Calculated properties

wurtzite gallium nitride [P6_3mc], indium-lithium pair (In_{Ga}–Li_{Ga}), charge -1, spin 1/2, about Cs symmetry, nucleus: Ga with 4 N at 1.93 to 1.97 Å, 1.94 Å from the atom with the most spin / PBEsol on HSE06 geometries (remark: the isotropic part lacks core polarization) / isotropic ⁶⁹Ga hyperfine coupling a -66.1 MHz / axial ⁶⁹Ga hyperfine coupling b (A∥ = a + 2b) -0.71 MHz